DFT results

Calculations on the reaction O-H* + Ru(acac)3 → O-Ru(acac)2* + Hacac (Ru(acac)3 = tris(acetylacetonato)ruthenium) at a full inhibitor layer of (dimethylamino)trimethylsilane (bound by SiMe3(NMe2) + H* → SiC3H9* + C2H7N; 2.8 per nm²) on a-SiO2 with an OH site density of 4.1 sites/nm² (supercell area 1.45 nm², p_gas = 10 Pa) with transition-state theory on rev-vdW-DF2//r²SCAN+rVV10 (remark: not checked against measurements; crowded by its periodic images; from a constrained structure, not a true saddle; one patch of a glass that a learned potential made; the slab has a lower form; with estimated vibrations) yield a Arrhenius activation energy of the reaction from the adsorbed state (250 °C) of 4.05 eV and a log10 of the rate constant of the reaction from the adsorbed state in s⁻¹ (250 °C) of -28.5.